Crystal  Space group  lab value  Functional  Result
rhombohedral CsGeCl₃  R3m  CsGeCl3 (hexagonal): density = 3.15 g/cm³ (298 K)  GGA-PBEsol  crystallographic density Dx 3.46 g cm⁻³
MgAuN  F4̄3m  -  r²SCAN  crystallographic density Dx 9.19 g cm⁻³; density of states at the Fermi level 0.22 per eV per atom